Computed values

tetragonal intermetallic TaCoCuAl (space group P4mm) by WC → density of states within about 0.4 eV of the Fermi energy 0.649 states/eV per atom
MnRh2Sb (space group I4/mmm), (100) surface, 4.1 Å film by DFT-r2SCAN → magnetic moment 1.24 μB/atom